First-principles data

[CHGNet 0.3.0 (machine-learned potential)] RhReSr2O6 (space group R-3): lowest zone-centre optic mode frequency (negative when imaginary) = 32.30 1/cm
[HSEsol] D03 AlFe3, uniaxially strained by +0.75% along [110]: calculated bandgap energy = 0.00 eV; vs observed: unstrained AlFe3 (Fm-3m): band gap 0 eV (metallic, no gap)